First-principles data

Within transition-state theory with Eckart tunneling on r2SCAN-D4//ωB97X-D3(BJ), the gas-phase abstraction In(CH3)3 + O → In(CH2)(CH3)2 + OH (remark: in ωB97M-V at 300 °C it's limited by collisions, so only an upper bound; overstated, as the saddle lies below the reactants; the pair may be trapped as a complex) is found to have a common logarithm of the high-pressure limiting rate coefficient in cm³ molecule⁻¹ s⁻¹ at 100 °C of -9.2, a common logarithm of the high-pressure limiting rate coefficient in cm³ molecule⁻¹ s⁻¹ at 200 °C of -9.2, a common logarithm of the high-pressure limiting rate coefficient in cm³ molecule⁻¹ s⁻¹ at 300 °C of -9.1 and a common logarithm of the high-pressure limiting rate coefficient in cm³ molecule⁻¹ s⁻¹ at 400 °C of -9.1. F/Au(100) with 23.8 F atoms nm⁻² adsorbed on the originally clean surface (1.34 nm² surface cell) was studied in r2SCAN+rVV10 (remark: a rebuilt layer, which a real surface needn't reach; from a provisional projection), where its initial-state average ICOHP of the back bonds to Au left unbroken, for surface Au that gains 1 added F neighbors equals -0.67 eV and its mean ICOHP of the intact Au–Au back bonds after modification, for surface Au bonded to 1 added F equals -0.70 eV. Within GGA-PBEsol, the band of the Si-O stretch of OH bonded to Hf and Si (one mode per cell) at the reacting site after the step O-HfCl2(OH)* + H2O → O-HfCl(OH)2* + HCl (earlier: HfCl4 binds at O-H and loses Cl as HCl, then H2O replaces the grafted group's Cl with OH, releasing HCl) on (101)-oriented alpha-cristobalite SiO2 with 4.9 Q3 Si-OH surface sites per nm² (cell area 1.6 nm²) (remark: not checked against measurements; the product may have lower forms; rough, from few k-points) is found to have an IR band intensity per simulation cell (sum over both field directions parallel to the surface) of 190 km/mol. An ordered monolayer of the phosphonic acid C12H27O3P (R-PO(OH)2 → RPO3H* + ½ H2, R = dodecyl) on bare TiC(100) (4.29 molecules per nm², 2 per cell) was studied in rev-vdW-DF2 (remark: this kind of calculation missed its lab check; such changes were mostly too negative), where its work function shift ΔΦ on coating equals -0.28 eV. Within r2SCAN+rVV10, the band of the torsion of CH3 bonded to N (one mode per cell) at the reacting site after the step SiMe3(NMe2) → SiMe3* + NMe2* on (2×1)-O on Mo(110), 0.5 ML, threefold hollow adsorption (cell area 1.1 nm²) (remark: the product may have lower forms) is found to have a portion of the band attributable to the stated motion of 46 %. A Zn atom (bonded to 4 O; 3.82 Å from the defect) at an O vacancy (charge +2; the missing O was bonded to 2 In and 2 Ga; nearest metals Ga at 2.4 Å, In at 2.5 Å, Ga at 2.6 Å, In at 2.9 Å and In at 3.6 Å) in amorphous In-Ga-Zn oxide (In:Ga:Zn = 2:3:1) was studied in r²SCAN (remark: such values missed their lab check; a learned potential made the glass), where its QCC C_Q for Zn-67 equals 13.7 MHz and its EFG asymmetry parameter η equals 0.84. Within LC-ωPBE, a Ge dangling bond (backed by three O) near the interface of nitrided GeO2 on Ge(001) (5.1 Å into the amorphous GeO2 from interface 1, total charge 0, reaction: Ge• + HCl → Ge-Cl + H) (remark: one path at one site in one model; the released atom ends up bonded, not free; not checked against measurements) is found to have an activation energy of the forward reaction of 1.01 eV, a reverse reaction barrier of 1.43 eV and a reaction energy of -0.42 eV. An ordered monolayer of the phosphonic acid C6H2F5O3P (R-PO(OH)2 → RPO3H* + ½ H2, R = pentafluorophenyl) on unfunctionalized NiAl(110) was studied in optB88-vdW on rev-vdW-DF2 geometries (remark: this kind of calculation missed its lab check), where its coverage Γ of lowest E per molecule (tested at 2.89, 3.46 and 4.33) equals 2.89 molecules/nm².